First-principles data

optB86b-vdW on r2SCAN geometries predicts that vacancy-mediated migration of Co in tetragonal moly disilicide [I4/mmm, No. 139] (on the Mo sublattice, in a pair with one Mo vacancy) (remark: not checked against measurements; may not be converged with the cell's size) has a solute–vacancy binding enthalpy at 0 K (positive when the pair is bound) of 0.17 eV. PBEsol predicts that the band of the O-H stretch of hydrogen-bonded OH bonded to In and Zn (one mode per cell) at the reacting site before the step O-H* + O-SiH2(NHtBu)* → (O)2SiH2* + tBuNH2 (earlier: SiH2(NHtBu)2 binds at O-H and loses NHtBu as tBuNH2) on amorphous InGaZnO<sub>4</sub> with a surface OH density of 6.9 nm⁻² (1.2 nm² surface cell) (remark: not checked against measurements; one small patch, and a learned potential made the glass; rough, from few k-points) has a sum of the two in-plane components of the infrared intensity per cell of 730 km/mol. rev-vdW-DF2 gives the band of the Ga-Cl stretch of Cl bonded to Ga (one mode per cell) at the reacting site after the step MoO2Cl2 → MoO2Cl* + Cl* on bare GaN(10-10) (1.0 nm² cell) (remark: the product may have lower forms) a harmonic wavenumber of 386 cm^-1. optB88-vdW//rev-vdW-DF2 predicts that TaCl adsorbed on Al-terminated Al3Ta(110) precovered with 2.9 I per nm² (1.4 nm² cell) (remark: the same calculation in rev-vdW-DF2 missed its lab check on clean surfaces; an adsorbed state may be short-lived) has a formation energy referenced to solid Ta and gas-phase HCl and H<sub>2</sub> of -0.78 eV and a coverage-induced change in adsorption energy from the clean surface (positive if weaker) of -0.46 eV. r²SCAN predicts that Os solute in cubic trinickel silicide [Pm-3m, No. 221] (element-rich limits at μ<sub>i</sub> = μ<sub>i</sub>(pure element) or where a vacancy formation energy reaches zero, other compounds neglected) (remark: not checked against measurements; this route is in doubt) has a Ni-rich equilibrium activation enthalpy of interstitial diffusion, with its most stable site as the zero of energy of 4.88 eV and a Si-rich equilibrium activation enthalpy of interstitial diffusion, with its most stable site as the zero of energy of 5.46 eV. ωB97X-D3(BJ) predicts that the transition state of the gas-phase reaction MoCp2 + Si(OH)(CH3)(OSiH3)2 → MoH(OSi(CH3)(OSiH3)2)Cp2 (triplet path; second reactant: a molecular model of a silanol beside a methyl; surface modeled: a low-k organosilicate) has a r_H–O (breaking bond) of 1.62 angstrom, a Mayer bond order for the H-O bond being cleaved of 0.11, a Mo···H separation in the nascent bond of 1.69 angstrom, a Mayer bond order of the forming Mo-H bond of 0.69, a Mo···O separation in the nascent bond of 2.80 angstrom and a Mayer bond order of the forming Mo-O bond of 0.20. binary-encounter-Bethe (BEB) theory on G0W0 levels//ωB97X-D3(BJ) predicts that gaseous SiEtF2 (name: ethyldifluorosilicon) (remark: not checked against measurements) has a total electron-impact ionization cross section at 70 eV of 10.5 Å², a total electron-impact ionization cross section at 100 eV of 10.6 Å², a total electron-impact ionization cross section at 200 eV of 8.81 Å², a total electron-impact ionization cross section at 500 eV of 5.39 Å² and a total electron-impact ionization cross section at 1000 eV of 3.32 Å². PBE0-D3(BJ)/SMD//B3LYP-D4 predicts that aqueous HF/HCl etching of the Si-O bond of Si(OH)F<sub>2</sub>-OH (associative reaction path, 1 M etchant as a preformed complex, 3 added explicit waters) (remark: this method missed its lab check; the change with temperature is unreliable) has a log₁₀(k<sub>TST</sub>/s⁻¹) per bond (80 °C, [preassociated etchant] = 1 M) of 5.1.